Calculated properties

crystal; case; method; remark; electron Schottky barrier height with polarization pointing away from the interface [eV]; n-type Schottky barrier with polarisation pointing towards the interface [eV]; p-type Schottky barrier with polarisation pointing away from the interface [eV]; hole injection barrier at the electrode to which the polarization points [eV]
metal-ferroelectric-metal stack of (001)-oriented Pca2_1 Hf0.5Zr0.5O2 and Si-terminated CoSi2(001) at zero bias; ordered alloy slab spanning 16 cation planes, fluorite-phase CoSi2 constrained to the film's in-plane lattice, one domain, abrupt interfaces, polarization defined against cubic fluorite; PBEsol on r²SCAN+rVV10 geometries; "the same calculation in HSE06 missed its lab check; the electrode is strained by up to 5.1%"; 1.29; 1.27; 2.73; 2.74
shorted MIM capacitor with a wurtzite Al0.67Sc0.33N(0001) dielectric and Al(111) electrodes; 8 cation planes thick, ordered alloy with zigzag chains of the rarer cation, fcc Al strained to fit the film, abrupt single-domain model, with 1/3 N removed and 1/3 O added for each outermost cation at its top interface, polarized toward the top interface; r²SCAN+rVV10; "the same calculation in HSE06 missed its lab check; an electrode reconstructed"; 0.92; 0.44; 2.30; 2.78